Computed values

LAK on r²SCAN geometries gives I-doped ZnSe (F-43m, 6.25% of Se sites substituted, 1.4×10²¹ cm⁻³) (neutral dopants in a periodic supercell, undoped r2SCAN lattice parameters, without SOC) (remark: the same calculation in HSE06 missed its lab check) a calculated band-gap change ΔEg for jellium electron doping of the pure host to the same carrier concentration of -0.012 eV.